r2SCAN+rVV10 run on rhombohedral Al2B2CdO7 [R32, no. 155] finished: calculated bandgap energy = 4.26 eV